Computed values

With r²SCAN, we obtain for Zn$_{2}$Cu$_{3}$Ca in Cmmm a shear modulus of elasticity of 39 GPa and a modulus of elasticity of 103 GPa.
With r²SCAN, we obtain for Tl$_{7}$Sr in Fm$\bar{3}$m a mean atomic volume of 30 Å3/atom.
With r²SCAN, we obtain for Zr$_{5}$ScN$_{6}$ in C2/m a r2SCAN Fermi-surface spread of the superconducting gap Δ$_{k}$, including any spin-orbit correction of 43 %, a defect-free London length λ$_{L}$ calculated with r2SCAN, including the spin-orbit correction if any of 39 nm, an intrinsic coherence length ξ$_{0}$ (r²SCAN, SOC-corrected where applicable) of 92 nm, a product λ⟨ω²⟩ of EPC constant and mean square phonon frequency in r2SCAN, with any SOC correction of 1101 meV², an α²F-weighted log-average phonon energy from r2SCAN, including any correction for SOC of 32.4 meV and a J$_{d}$ (clean limit) of 74 MA/cm².
Calculations on BiIn$_{4}$As$_{3}$ in P$\bar{4}$3m with r2SCAN+rVV10 yield a spectral bandwidth of optical hyperbolicity of 0.00 eV, a C* value in CIELAB colour space of 0.0, a L* of 68, an a* (CIE 1976 L*a*b*) of 0.00, a b* of 0.0 and a solar-weighted absorptance of a planar surface of 62 %.
With r²SCAN, we obtain for the (001) surface of SrZnB2O5 in C2 a surface energy γ of 0.7 J m-2.
Calculations on GaAl7N8 in Cm with HSE06 yield a mean atomic volume of 10 Å3/atom.
With r²SCAN, we obtain for rock-salt LaO a r2SCAN resistivity of a square wire of width 8 nm at room temperature, including any spin-orbit correction of 41.0 μΩ cm, a Drude relaxation time at room temperature of 3.41 fs, an electrical resistivity due to phonon scattering at 77 K in the Ziman approximation, using r2SCAN with any correction for spin-orbit interaction of 5.30 μΩ cm, a plasma energy ħω_p (r2SCAN) of 6.67 eV, a d ln ρ$_{e}$-ph/dT at room temperature (r2SCAN, SOC-corrected where applicable) of 0.365 % per K and a r2SCAN electrical resistivity anisotropy ratio (max/min, including any SOC correction) of 1.00.
With r²SCAN, we obtain for Cu$_{4}$Nb$_{5}$Si$_{4}$ in I4/m a bulk modulus B of 194 GPa.